{"formula": "Cs2KVBr6", "sg": "Fm-3m", "case": "on the lattice of Cs2KVCl6", "xc": "LDA", "remark": "doubtful: the average over energy may be far from the value at the Fermi level itself, and can even change the other way", "density of states within about 0.2 eV of the Fermi level [states/eV per atom]": 0.698}
{"formula": "CuAl2-type FeGe2", "case": "+4.5% shear strain between [110] and [001]", "xc": "PBEsol", "mean distance to the nearest neighbour [Å]": 2.472, "shortest distance from Ge to its first shell of neighbours [Å]": 2.468, "longest distance from Ge to its first shell of neighbours [Å]": 3.108}